First-principles data

Task: estimate the LDA result for C<sub>14</sub>N<sub>2</sub>H<sub>6</sub>SeS (space group P1) (at 1.5 GPa).
Answer: calculated band gap 1.4 eV

Q: What does CAM-B3LYP give for LiTaS<sub>3</sub> (space group Pnma) (+1% biaxial strain in the (010) plane)?
A: The calculated band gap is 4.4 eV.